crystal; system; functional; remark; result
aqueous cleavage of the Si-O bond of Si(OH)-O at a bridgehead of the cage Si(OSiH2O)3SiH (a cluster model of SiO2) by HF; 3 further explicit waters, etchant at 1 mol/L, associative path; ωB97M-V/C-PCM//B3LYP-D4; "this method missed its lab check; in ωB97M-V/SMD it lies below a neighboring minimum, so is no barrier from that side"; free-energy change from the separated reactants to the second transition state (Si–O bond scission accompanied by hydrogen transfer) at 25 °C 49.4 kJ mol⁻¹
HF/H3O⁺-mediated cleavage of the Zr–N bond in aqueous solution (oxidised zirconium nitride surface modelled as a Zr(OH)3-NHZr(OH)3 cluster); 3 further explicit waters, etchant at 1 mol/L, its parts already together, a path on which the metal first binds the new group; r2SCAN-D4/SMD//B3LYP-D4; "this method missed its lab check; no saddle was found, so a constrained structure stands in for it; includes the metal's uptake of water; the metal may hold too few waters; forms with a further bridge, which can be much lower, were left out"; Gibbs free energy of TS2 (Zr–N bond cleavage) relative to the separated reactants at 25 °C -156.1 kJ mol⁻¹